Fe-Pd-Ni compound FePdNi$_2$ (P4/mmm)
functional: r2SCAN
net magnetization: 1.3 μB per atom

Dy-Lu-Pt-Bi compound DyLuPt$_2$Bi$_2$ (P-4m2), 1 + 1 superlattice
functional: PBE
net magnetization: 0.8 μB per atom

Mn-Ni-Al compound MnNi$_3$Al$_4$ (P4/mmm)
functional: WC
net magnetization: 0.2 μB per atom

Fe$_2$MnCoPd$_2$Ni$_2$ (Pmmm), 2 + 2 superlattice
functional: PBEsol
net magnetization: 1.5 μB per atom

Ta-Ti-Co-Al compound TaTiCo$_4$Al$_2$ (P4/mmm), 1 + 1 superlattice
functional: PBE
remark: doubtful
net magnetization: 0.0 μB per atom

Fe-Pd-Ni-Pt compound FePdNiPt (P4/mmm), 1 + 1 superlattice
functional: PBEsol
net magnetization: 1.1 μB per atom

Ru-Rh-Co compound RuRhCo$_2$ (P3m1)
functional: SCAN
net magnetization: 0.9 μB per atom

Pt-Ni-Cu compound PtNi$_2$Cu (P3m1)
functional: PBE
net magnetization: 0.3 μB per atom

Pd-Fe compound PdFe$_2$ (I4/mmm)
functional: PBEsol
net magnetization: 2.0 μB per atom

Mn$_6$AgZnCN (P4/mmm), 2 + 2 superlattice
functional: PBEsol
net magnetization: 1.1 μB per atom

NiClBr, 2D sheet, two layers, turned 180°, Cl over Ni
functional: MS2
net magnetization: 0.7 μB per atom

MnCoPt$_2$Pd$_2$Ni$_2$ (Pmmm), 1 + 1 superlattice
functional: PBE
net magnetization: 1.0 μB per atom

Mn-Co-Pt-Ni compound MnCoPtNi (P4mm)
functional: r²SCAN+rVV10
net magnetization: 1.7 μB per atom

Co-Ir-Al compound CoIrAl$_2$ (P4/mmm)
functional: TPSS
net magnetization: 0.1 μB per atom

SnPbZrRuO6 (R3m), 2 + 2 superlattice
functional: LDA
net magnetization: 0.2 μB per atom

Cu2Sb-type MnAlGe
functional: PBEsol
net magnetization: 0.6 μB per atom
experiment: saturation moment per atom = 0.567 μB (Cu2Sb type)

In-Mn-Ni compound In$_2$MnNi (P4/mmm)
functional: PW91
net magnetization: 0.8 μB per atom

tetragonal rutile VO$_2$
functional: PBE
net magnetization: 0.3 μB per atom

Heusler Co$_2$FeSi
functional: PBE
net magnetization: 1.4 μB per atom
experiment: saturation moment per atom = 1.48 μB (full Heusler)

V-Co-Cu-Al compound VCoCuAl (P4mm)
functional: PBE
net magnetization: 0.2 μB per atom

alpha-FeSO$_4$
functional: HSE06
net magnetization: 0.7 μB per atom

SrCaFe2O4 (P4/mmm), 1 + 1 superlattice
functional: r2SCAN
net magnetization: 0.9 μB per atom

MnAs (manganese arsenide) (Pnma)
functional: PBEsol
net magnetization: 0.8 μB per atom
experiment: MnAs (NiAs type, P63/mmc): saturation moment per atom = 1.7 μB (extrapolated to 0 K, magnetization)

Fe4Co (I4/m)
functional: WC
net magnetization: 2.2 μB per atom

HfVO4 (Cmmm), 1 + 1 superlattice
functional: r2SCAN
net magnetization: 0.2 μB per atom

CeYCu$_2$Zn$_2$P$_4$ (Pc), 2 + 2 superlattice
functional: PBE
net magnetization: 0.1 μB per atom

Fe-Mn-Pd-Ni compound FeMnPdNi (Pmmm)
functional: PBEsol
net magnetization: 1.8 μB per atom

Co$_2$NiPtGe$_2$Si$_2$ (Pmm2), 1 + 1 superlattice
functional: SCAN
net magnetization: 0.1 μB per atom

IrCo2Pt (C2/m)
functional: PBE
net magnetization: 1.1 μB per atom

Pb4MnFeSe4Te2 (P3m1), 1 + 1 superlattice
functional: PBEsol
net magnetization: 0.7 μB per atom

Co2PtCu (P2/m)
functional: PBE
net magnetization: 0.9 μB per atom

CoCl$_2$ (cobalt chloride), 2D sheet, two layers, turned 180°, Cl over a deeper Cl
functional: LDA+U
net magnetization: 1.0 μB per atom